First-principles data

| formula | space group | functional | r2SCAN gap with the coupling [eV] |
|---|---|---|---|
| Bi₃Sr₆P | P2₁/c | r²SCAN + SOC | 0.56 |
| LaAuC₂O₆ | C2/c | r²SCAN + SOC | 4.02 |